Computed values

compound  symmetry  system  method  result
CN2Ti3  P-3m1, no. 164  (10-10) face, 5.2 Å thick film  SevenNet-l3i5 (machine-learned potential)  surface energy σ 2.78 J m-2
GaAlN2  P3m1  (11-20) surface, 9.5 Å film  r2SCAN+rVV10  VBM depth below vacuum 6.07 eV
CuGa3La  I4mm, no. 107  Va_Ga^0 (5-fold site), 25-atom supercell  DFT (PBEsol)  average DOS within approximately ±0.4 eV of the Fermi level 0.410 states/eV per atom
Pb3Se4Sn  Pm-3m, no. 221  -  DFT (PBE)  alloy formation enthalpy from the Fm-3m parent compounds PbSe and SnSe 4.954 meV per atom